Q: What does r2SCAN+rVV10 give for a vacuum-separated Hf0.5Zr0.5O2 (111) slab containing 5 cation layers and constructed from the monoclinic structure (space group P21/c) (Hf and Zr in alternate planes, with 3 HCl taken up on each face per 49 Å² cell) (remark: not checked against measurements; sensitive to the arrangement of H)?
A: The effective coordination number (ECoN) of cation layer 1 from the higher-vacuum-level surface is 6.4, the effective coordination number (ECoN) of cation layer 2 from the higher-vacuum-level surface is 6.7, the effective coordination number (ECoN) of cation layer 3 from the higher-vacuum-level surface is 6.8, the effective coordination number (ECoN) of cation layer 4 from the higher-vacuum-level surface is 6.7 and the effective coordination number (ECoN) of cation layer 5 from the higher-vacuum-level surface is 6.6.

Task: estimate the r2SCAN+rVV10 result for a T-phase (P42/nmc) ZrO2 (112) film with 8 layers of metal ions and vacuum on both sides (indexed on a 3.6 × 3.6 × 5.2 Å cell, in-plane lattice relaxed, with areas as cut, bare) (remark: not checked against measurements; the film left that phase as it relaxed, and what it became depends on the search).
Answer: effective coordination number (ECN) in cation layer 1 from the surface, top and bottom averaged 5.8, effective coordination number (ECN) in cation layer 2 from the surface, top and bottom averaged 6.7, effective coordination number (ECN) in cation layer 3 from the surface, top and bottom averaged 6.7 and effective coordination number (ECN) in cation layer 4 from the surface, top and bottom averaged 6.7